First-principles data

| crystal | symmetry | case | method | remark | result |
|---|---|---|---|---|---|
| ZrTa3N4 | Pm-3m | (110) surface | DFT (PBEsol) | perhaps lowered by a distortion | E_surf 2.0 J/m² |
| calcite-type ScBO₃ | R3̄c | - | PBEsol, with HSE06's band energies | - | μ(m*_DOS/m_0)^(3/2) for electrons 100 cm²/Vs; c-axis electron mobility (tetragonal, trigonal or hexagonal) 20 cm²/Vs |